Within r²SCAN+rVV10, the Pt_Al defect in chalcopyrite CuAlTe₂ (1 in 10) (remark: doubtful) is found to have a total magnetization of the cell of 0.000 μB and a largest atomic spin magnetic moment of 0.000 μB.
MnFe₄Co₂Ni (No. 139) was studied in DFT (PBEsol), where its density of states N(E) averaged over approximately E_F ± 0.4 eV equals 1.088 states/eV per atom, its spin polarisation in the vicinity of the Fermi level equals -20.21 % and its largest atomic spin magnetic moment equals 2.622 μB.
Within optB88-vdW, the N_O defect (site 1 of 3) in CaSeO₄ (No. 64) (1 in 16) (remark: doubtful: it includes the strain energy of another functional's geometry) is found to have a ΔE_sub of 4.31 eV.
CeTiGe (P4/nmm) was studied in r2SCAN meta-GGA (remark: doubtful), where its mean atomic volume equals 22.7 Å³ per atom.
Within HSE06+D3, Y₂In₂SeS₅ (No. 8) is found to have an avg. NN distance (Se) of 2.753 Å and an avg. NN distance (S) of 2.494 Å.
Within r2SCAN meta-GGA, a (001)-oriented surface of TiVGe (No. 129) (14.0 Å film) is found to have a γ_surf of 1.93 J/m².
Sb substituting for Zn in BeZn3Se4 (P-43m) (1 in 12) was studied in WC, where its theoretical maximum gap around the Fermi energy equals 0.871 eV and its theoretical occupied-unoccupied gap equals 0.108 eV.
A (001)-oriented surface of Mg₃MoN₃ (No. 63) (6.7 Å film) was studied in DFT (PBEsol), where its work function equals 3.50 eV.